According to r2SCAN+rVV10, the etch step (*Ge)GeCl3 + HCl(g) → *GeH + GeCl4(g) (HCl breaking the last Ge-Ge back bond; once the site has reacted with 2 Cl2) on Si<sub>0.5</sub>Ge<sub>0.5</sub>(100)-(2×1):Cl (one Cl per dimer atom) (starting coordination of the Ge site: 3 Cl at 2.17, 2.17, 2.18 Å + 1 Ge at 2.57 Å, scissile bond 2.57 Å, A<sub>cell</sub> = 1.22 nm²) (remark: includes the strain of a crowded layer; may include the relief of strain in an etched pit; one random arrangement of the alloy) has a zero-point energy correction to the reaction energy from separated reactants to separated products of 0.04 eV.
According to r2SCAN+rVV10, the reaction O-H* + TiCl4 → O-TiCl3* + HCl (first ligand exchange) on hydroxylated hexagonal La<sub>2</sub>O<sub>3</sub>(0001) at a coverage of 10.0 OH per nm² (in-plane supercell area 1.20 nm²) has a zero-point energy correction to the reaction energy from the separated reactants to the separated products of -0.11 eV.
At the r2SCAN+rVV10 level, the ligand transfer F* + AlCl(CH3)2 → Cl* + AlF(CH3)2, which hands Cl to a top Ga atom (originally bonded to 5 F; already with 1 Cl in place of as many F) on GaF<sub>3</sub>(01-12) at its fivefold site (2.01 nm² slab cell) (remark: other bonds change too; the ligand ends on another atom) shows a zero-point energy correction to the reaction energy, from separated reactants to separated products of 0.00 eV.
At the r2SCAN+rVV10 level, the reaction PH2* → PH* + H* (decomposition of an adsorbed fragment; the group's H moves to a surface Ge atom that is two bonds from its site, and its P atom bonds to a surface Ge atom that is two bonds from its site) at the two atoms of one dimer (Ge-PH2 and Ge-H) on otherwise adsorbate-free Ge(001)-2×1 at +1.5% in-plane strain (in-plane supercell area 2.64 nm²) (remark: a state with two lone dangling bonds may have a lower, spin-polarized form) shows a ΔZPE of reaction of -0.02 eV.